Formula, Symmetry, System, Functional, Remark, Result
orthorhombic Ca3NbN3, Cmcm, -, DFT-PBEsol, doubtful, direction-averaged optical dielectric constant 10.92; directionally averaged long-wavelength refractive index 3.304
tetragonal YIn2GaN4, P-42m, on the lattice of YScIn2N4, DFT-PBEsol, doubtful: two programs disagree under PBEsol, direction-averaged optical dielectric constant 8.012; directionally averaged long-wavelength refractive index 2.830
triclinic KCaI2Br, P1, -, DFT-PBEsol, -, direction-averaged optical dielectric constant 3.148; directionally averaged long-wavelength refractive index 1.774
In4SiGe3O14, R-3m, -, HLE16, -, direction-averaged optical dielectric constant 3.904; directionally averaged long-wavelength refractive index 1.976; refractive index difference ne − no 0.023
ZnSiSb2, I-42d, -, DFT-PBEsol, doubtful, direction-averaged optical dielectric constant 17.50; directionally averaged long-wavelength refractive index 4.183
hexagonal Ba3BPO3, P63/mmc, -, DFT-PBEsol, -, direction-averaged optical dielectric constant 5.250; directionally averaged long-wavelength refractive index 2.291
cubic perovskite SrHfO3, -, at 10 GPa, DFT-r2SCAN, -, direction-averaged optical dielectric constant 4.079; directionally averaged long-wavelength refractive index 2.020; refractive index difference ne − no 0.000
tetragonal Cs3AuI2, I4/mmm, on the lattice of Rb3AuI2, DFT-r2SCAN, -, direction-averaged optical dielectric constant 3.207; directionally averaged long-wavelength refractive index 1.791; refractive index difference ne − no -0.004
tetragonal AuAlS2, I-42d, -, DFT-r2SCAN, doubtful, direction-averaged optical dielectric constant 6.747; directionally averaged long-wavelength refractive index 2.598
trigonal Cs2ZrBr6, P-3m1, -, DFT-PBEsol, -, direction-averaged optical dielectric constant 3.731; directionally averaged long-wavelength refractive index 1.931; refractive index difference ne − no -0.029
Zn2OS, I-42d, -, DFT-PBEsol, doubtful, direction-averaged optical dielectric constant 5.938; directionally averaged long-wavelength refractive index 2.437
Sr4Sb2O, I4mm, -, DFT-r2SCAN, doubtful: two programs disagree under PBEsol, direction-averaged optical dielectric constant 7.154; directionally averaged long-wavelength refractive index 2.675